Simulation summary

| Crystal | Symmetry | Functional | Cell volume per atom [Å3/atom] |
|---|---|---|---|
| Nb₃MoSe₂Te₆ | P3m1 | rev-vdW-DF2 | 25 |